1. Al2Te5 (C2/m): r2SCAN high-frequency dielectric constant ε∞ 10.02
2. Y5Os4Si14 (P21/c): r2SCAN crystallographic density Dx 6.57 g cm⁻³, energy relative to competing phases -12 meV atom⁻¹, cohesive energy 5.82 eV per atom, D(EF) 0.32 per eV per atom
3. Li2PtP (F-43m): phonons alone in r2SCAN, at 300 K mean free path of conduction electrons at 300 K with the r2SCAN meta-GGA 2.5 nm
4. PtSeO3 (C2/m): HSE06 theoretical direct gap Eg^dir 2.14 eV
5. Ti2RuOs (Fm-3m): PBEsol 300 K nanowire resistivity for a square cross section 8 nm on a side 23.9 μΩ-cm
6. Rh2Te3 (R-3c): PBEsol isochoric thermal pressure coefficient γV at 300 K calculated with PBEsol 2.26 MPa/K
7. Li2TaVO6 (R3): r2SCAN V/N 10 Å³/atom
8. NaSn2Sb2 (R-3m): vdW-DF-cx crystallographic density Dx 5.53 g cm⁻³, D(EF) 0.47 per eV per atom
9. La3Th (P4/mmm): PBEsol phonon contribution to the resistivity at T = 300 K along the best-conducting axis 84.07 μΩ-cm, electrical resistivity anisotropy ratio (max/min) 1.14, phonon-limited electrical resistivity at 77 K from the Ziman formula 20.48 μΩ-cm, temperature coefficient of the phonon-limited resistivity at 300 K 0.338 % per K, Drude transport lifetime τtr at T = 300 K 2.5 fs, PBEsol plasma energy 4.73 eV
10. Sc2ZrO5 (P-1): r2SCAN V/N 12 Å³/atom
11. Li3Ca4IrN4 (Pmmm): r2SCAN formation enthalpy -0.8 eV per atom
12. CsCaPd2H4 (P4/mmm): r2SCAN magnetization M 0.0 μB/atom
13. Rb3Sn2Br9 (P3m1): HSE06 theoretical electronic band gap 1.1 eV
14. BaCaPb (P63/mmc): PBE magnetization M 0.0 μB/atom
15. PdAg5HgIn (P4/mmm): PBEsol full-QHA αV/3 at 300 K (PBEsol) 21.8 10⁻⁶/K, fraction of the positive thermal expansion canceled by negative-Grüneisen modes at 300 K (PBEsol) 0.0 %
16. KCaIBr2 (Cmcm): r2SCAN+rVV10 heavier-to-lighter carrier mean effective mass ratio 1.45